Simulation summary

Q: What does SOGGA11 give for a substitutional P impurity at the C site (site 2 of 3) in Sn2Ge7C3 in Cm, monoclinic (substituted fraction x = 1/9)?
A: The N(E) within ~0.4 eV of EF is 0.134 states/eV per atom.

Q: What does r2SCAN give for HgCd3S4 in Amm2, orthorhombic?
A: The alloy formation enthalpy from the P42/mnm parent compounds HgS and CdS is 3.055 meV per atom.

Task: estimate the r2SCAN result for laurionite-type BaHOCl(010) surface (11.9-Å-thick slab).
Answer: ionization potential (IP) 5.80 eV

Q: What does vdW-DF-C09 give for PdRb2F3Br(110) surface in Amm2, orthorhombic (3.6-Å-thick slab) (remark: doubtful: the cells may differ in a second way, such as a distortion that only some of them made, so their differences needn't come from the stated change)?
A: The calculated VBM–CBM gap is 1.93 eV.

Task: estimate the HSE06 result for a substitutional Mn impurity at the Cu site in orthorhombic CuLa2O4 (substituted fraction x = 1/4).
Answer: net spin magnetic moment per cell 4 Bohr magnetons and largest atomic spin magnetic moment 4.140 Bohr magnetons

Task: estimate the r2SCAN result for Al3AgY3Ge2 in P31m, trigonal.
Answer: N(E) within ~0.4 eV of EF 0.384 states/eV per atom

Task: estimate the PBEsol result for Sr3Sn2GeF18 in Immm.
Answer: formation energy from the elements -3.08 eV atom⁻¹

Task: estimate the LDA result for the (0001) surface of Ca3Mg4 in P63/m (10.9 Å film) (remark: doubtful).
Answer: N(E) within ~0.2 eV of EF 0.940 states/eV per atom